First-principles data

formation of IrH(Me-amd)I(CO) from Ir(Me-amd)(CO) and HI by gas-phase oxidative addition, Me-amd: N,N'-dimethylacetamidinate / ωB97X-D3(BJ) / Hirshfeld charge on the Ir in the product: 0.20 e